DFT results

Ca2RhPd3Sb4 in P-4m2, No. 115; r²SCAN; electron occupation of the 5p subshell per antimony atom: 3.6; barycentre of the filled part of the Sb 5p band referenced to the Fermi energy: -3.60 eV
Cs2NaZrI6 in C2/m, No. 12; HSE; calculated minimum vertical gap between the valence and conduction bands: 1.25 eV; calculated band gap including spin-orbit coupling: 1.24 eV
Nb2CoAu in P4/mmm, No. 123; r²SCAN; CIELAB lightness L*: 80; a* (CIELAB colour): 2; CIELAB yellow-blue coordinate b*: 1; C*ab: 2
CaLa3Si8 in P-4m2, No. 115; r²SCAN; real part of the dielectric constant at a wavelength of 633 nm: -3.6; optical dielectric constant (imaginary part, 633 nm): 19
Sr3Mn2Sn7 in Cmmm, No. 65; r²SCAN; Mn–Sn nearest-neighbor distance: 2.68 Å; Sr–Sn nearest-neighbor distance: 3.39 Å
Sr12Au6In in Im-3, No. 204; r²SCAN; unscreened Drude ħω_p: 1.73 eV; lowest plasmon frequency: 8.26 eV; plasmonic figure of merit −ε′/ε″ at 633 nm: 0.33; solar absorptivity of the opaque material: 43 %; fraction of daylight transmitted by a 10-nm-thick film: 44 %; avg. Im ε_inter for λ from 800 to 2500 nm: 31
Li2B2O4(OH)4 in P21/c, No. 14; r²SCAN+rVV10; electron effective mass m* (in-plane): 1.2 m0; electron effective mass mn* (density of states): 1.5 m0; conduction band effective density of states Nc at room temperature: 4.5e+19 cm⁻³; energy of the next conduction band above the lowest one: 0.69 eV; effective mass of holes: 4.9 m0; intralayer hole effective mass: 3.3 m0
BaCaAg2P2 in P-3m1; r²SCAN; main component Vzz of the EFG tensor at Ba: -4.05 ×10²¹ V/m²; electric field gradient asymmetry η at the barium nucleus: 0.00; magnitude of CQ(Ba): 23.1 MHz; highest-frequency Ba NQR line: 11.6 MHz; main component Vzz of the EFG tensor at Ca: 0.25 ×10²¹ V/m²; electric field gradient asymmetry η at the calcium nucleus: 0.00
Ti2TaIr in P42/mmc; r²SCAN; stiffness coefficient c11: 351 GPa; stiffness coefficient c12: 116 GPa; stiffness coefficient c13: 130 GPa; stiffness coefficient c33: 390 GPa; stiffness coefficient c44: 64.7 GPa; stiffness coefficient c66: 59.7 GPa
AgAu5Ga2 in Immm, No. 71; r²SCAN; CIELAB lightness L*: 87; a* (CIELAB colour): 1; CIELAB yellow-blue coordinate b*: 8; C*ab: 8
La4Zr3O12 in P-1, No. 2; r²SCAN; stiffness coefficient c45: 0.7 GPa; stiffness coefficient c46: 5.9 GPa; stiffness coefficient c56: 10.0 GPa
Mg2SnS4 in P4122, No. 91; HSE; calculated minimum vertical gap between the valence and conduction bands: 2.56 eV; calculated band gap including spin-orbit coupling: 2.47 eV; calculated minimum direct band gap with spin-orbit coupling: 2.55 eV; vs measured: Mg2SnS4 (orthorhombic, Pnma): band gap 2.05 eV (approximate)
KNa2Tl3Cl6 in C2/m, No. 12; HSE; calculated energy gap: 4.14 eV
Hf2TiNbN in P4/mmm, No. 123; r²SCAN; magnitude of CQ(Ti): 48.8 MHz; highest-frequency Ti NQR line: 10.5 MHz; main component Vzz of the EFG tensor at Nb: 1.68 ×10²¹ V/m²; electric field gradient asymmetry η at the niobium nucleus: 0.00; magnitude of CQ(Nb): 13.0 MHz; highest-frequency Nb NQR line: 2.17 MHz
Y3IrO6 in R-3; r²SCAN; Pugh's ductility index (B/G): 2.81; longitudinal wave speed cL: 4.74 km s⁻¹; shear wave velocity: 2.33 km s⁻¹; mean sound speed: 2.61 km s⁻¹; Debye temperature: 327 K; κ_min: 0.92 W/(m·K)
Ca2Os2O7 in C2, No. 5; r²SCAN; electron occupation of the 5d subshell per osmium atom: 5.3; mean energy of the filled osmium 5d states measured from the valence band edge: -4.73 eV; electron occupation of the 2p subshell per oxygen atom: 5.0; mean energy of the filled oxygen 2p states measured from the valence band edge: -4.22 eV